Calculated properties

## monoclinic CrRbSe2 (C2/c)
DFT (PBEsol) results
average nearest-neighbor distance at the 4-coordinate Cr site: 2.313 Å

## monoclinic CrNbTi2C3 (Cm)
DFT (PBEsol) results
average nearest-neighbor distance at the 4-coordinate Cr site: 1.994 Å